DFT results

Crystal; Case; Method; Remark; sum of N atomic spin populations [electrons]; sum of O atomic spin populations [electrons]; sum of Si atomic spin populations [electrons]
beta-Si3N4; O-for-N substitution, charge state -2, total spin 1/2, N site with CN = 3 (avg. N–Si 1.74 Å), point group ≈ C1; r2SCAN on HSE06 geometries; this charge is never the stable one; 0.27; 0.05; 0.68